DFT results

[r²SCAN] WSi (P4/nmm): signed spin polarisation of the current (majority +, minority −) = 0.00 %, lowest intraband plasma frequency over all polarization directions = 3.40 eV, free-carrier plasma frequency along the direction where it is highest = 3.44 eV, electron mean free path–resistivity product λρ_0 = 25.9 10⁻¹⁶ Ω m², best-axis ρλ product = 25.3 10⁻¹⁶ Ω m², highest ρλ among the transport axes = 26.2 10⁻¹⁶ Ω m²
[r²SCAN] Ta₂Pd (Fmmm): signed spin polarisation of the current (majority +, minority −) = 0.00 %, lowest intraband plasma frequency over all polarization directions = 4.92 eV, free-carrier plasma frequency along the direction where it is highest = 6.93 eV, electron mean free path–resistivity product λρ_0 = 8.4 10⁻¹⁶ Ω m², best-axis ρλ product = 5.4 10⁻¹⁶ Ω m², highest ρλ among the transport axes = 12.1 10⁻¹⁶ Ω m²
[r²SCAN] ZrNb₂C₂ (Immm): signed spin polarisation of the current (majority +, minority −) = 0.00 %, lowest intraband plasma frequency over all polarization directions = 2.50 eV, free-carrier plasma frequency along the direction where it is highest = 4.85 eV, electron mean free path–resistivity product λρ_0 = 17.4 10⁻¹⁶ Ω m², best-axis ρλ product = 13.6 10⁻¹⁶ Ω m², highest ρλ among the transport axes = 37.7 10⁻¹⁶ Ω m²
[r2SCAN+rVV10] B2 YRh: signed spin polarisation of the current (majority +, minority −) = 0.00 %, root-mean-square Fermi speed ⟨v_F²⟩^(1/2) = 5.89 10⁵ m/s, lowest intraband plasma frequency over all polarization directions = 4.55 eV, electron mean free path–resistivity product λρ_0 = 14.9 10⁻¹⁶ Ω m², best-axis ρλ product = 14.9 10⁻¹⁶ Ω m², highest ρλ among the transport axes = 14.9 10⁻¹⁶ Ω m²
[r²SCAN] AcPd₂Sn₂ (Fddd): signed spin polarisation of the current (majority +, minority −) = 0.00 %, lowest intraband plasma frequency over all polarization directions = 3.45 eV, free-carrier plasma frequency along the direction where it is highest = 3.92 eV, electron mean free path–resistivity product λρ_0 = 20.2 10⁻¹⁶ Ω m², best-axis ρλ product = 18.0 10⁻¹⁶ Ω m², highest ρλ among the transport axes = 23.5 10⁻¹⁶ Ω m²
[r2SCAN+rVV10] TlPb3Se4 (Cmmm): signed spin polarisation of the current (majority +, minority −) = 0.00 %, root-mean-square Fermi speed ⟨v_F²⟩^(1/2) = 5.00 10⁵ m/s, lowest intraband plasma frequency over all polarization directions = 2.46 eV, electron mean free path–resistivity product λρ_0 = 29.3 10⁻¹⁶ Ω m², best-axis ρλ product = 25.1 10⁻¹⁶ Ω m², highest ρλ among the transport axes = 43.3 10⁻¹⁶ Ω m²
[r²SCAN] Ti₄Ir₃ (I4/mmm): signed spin polarisation of the current (majority +, minority −) = -4 %, lowest intraband plasma frequency over all polarization directions = 2.62 eV, free-carrier plasma frequency along the direction where it is highest = 3.54 eV, electron mean free path–resistivity product λρ_0 = 15.6 10⁻¹⁶ Ω m², best-axis ρλ product = 13.3 10⁻¹⁶ Ω m², highest ρλ among the transport axes = 23.8 10⁻¹⁶ Ω m²
[r²SCAN] Rh₃Sb (Pmmn): signed spin polarisation of the current (majority +, minority −) = -7 %, lowest intraband plasma frequency over all polarization directions = 3.55 eV, free-carrier plasma frequency along the direction where it is highest = 3.99 eV, electron mean free path–resistivity product λρ_0 = 11.1 10⁻¹⁶ Ω m², best-axis ρλ product = 10.2 10⁻¹⁶ Ω m², highest ρλ among the transport axes = 13.3 10⁻¹⁶ Ω m²